Simulation summary

## NiCu5 (space group P-3m1), (10-10) surface, 6.5 Å film
r2SCAN+rVV10 results
magnetic moment per atom: 0.09 Bohr magnetons per atom

## LuGe₂TaO₈ (space group I4̄, #82), N_{O} defect (site 2 of 2), 1 in 16
HSE06 hybrid DFT results
theoretical largest energy gap near the Fermi level: 2.855 eV
theoretical energy of the lowest unoccupied state relative to the highest occupied state: 2.855 eV
total magnetization of the cell: 1 μ_B
maximum site-projected spin moment: 0.649 μ_B